Calculated properties

LAK on r2SCAN geometries run on β-Ga2O3 (C2/m) with Ta on 8.33% of the Ga sites (3.2×10²¹ cm⁻³), periodic array of neutral dopants, site beside 6 O, at the undoped r2SCAN lattice, no spin-orbit coupling (remark: not checked against measurements; dopant states pin the Fermi level, so the carrier count is an estimate) finished: mean energy of the lowest majority-spin Ta d level in the conduction band (above the valence band edge) = 3.75 eV, bottom of the lowest majority-spin Ta d level in the conduction band (above the valence band edge) = 3.44 eV, top of the lowest majority-spin Ta d level in the conduction band (above the valence band edge) = 3.93 eV, occupancy f of the lowest Ta-d level in the CB (majority spin) = 100 %, share on Ta of the lowest majority-spin Ta d level in the conduction band = 76 %